Simulation summary

| Crystal | Case | Theory | Remark | Mean size of the quadrupole coupling C_Q of ¹¹⁵In (mean over 8 quenched samples) [MHz] | Mean size of the quadrupole coupling C_Q of ¹¹⁵In (lowest of 8 quenched samples) [MHz] | Mean size of the quadrupole coupling C_Q of ¹¹⁵In (highest of 8 quenched samples) [MHz] | Scatter (1σ) of the mean size of the quadrupole coupling C_Q of ¹¹⁵In (over 8 quenched samples) [MHz] |
|---|---|---|---|---|---|---|---|
| InGaZnO4 in a low-density amorphous state at 5.53 g/cm³ | without defects | HSE06 on r2SCAN geometries | such values missed their lab check, which had only other elements; a learned potential made the glass | 217 | 198 | 239 | 13 |